crystal & case & theory & remark & magnetic moment summed over the atomic spheres of the HfF$_5$ at 15.97 fs [μB] & magnetic moment summed over the atomic spheres of the HfF$_5$ at 32.35 fs [μB] & magnetic moment summed over the atomic spheres of the HfF$_5$ at 53.14 fs [μB] & magnetic moment summed over the atomic spheres of the HfF$_5$ at 72.81 fs [μB] & magnetic moment summed over the atomic spheres of the HfF$_5$ at 93.38 fs [μB] & magnetic moment summed over the atomic spheres of the HfF$_5$ at 117.95 fs [μB] \\
\hline
rearranged form of amorphous HfO2 with F, then modified (O replaced by 2 F: 3.3 per nm²) & recoil ejection of HfF5 from the surface, kick along the outward normal to the group HfF5 as a whole with ligands that it shared with its neighbours, which has 1 Hf-O, 1 Hf-F and 4 F-Hf bonds to the surface and whose Hf lies 2.21 Å below the highest atom, 1.19 nm² cell at 0 K, one trajectory after a recoil of 15.99 eV & r2SCAN molecular dynamics & may be off, as the trajectory didn't conserve energy well; a learned potential made the glass & 0.00 & 0.00 & 0.00 & 0.00 & 0.00 & 0.00 \\